DFT results

Compound & Space group & Theory & Remark & ΔH_mix relative to Ca₂Al₂O₅ (Fmmm) and Ca₂Ga₂O₅ (Fmmm) [meV per atom] \\
\hline
Ca₄AlGa₃O₁₀ (calcium aluminum gallium oxide) & Fmm2 & LDA & doubtful: it includes the strain energy of another functional's geometry & 10.76 \\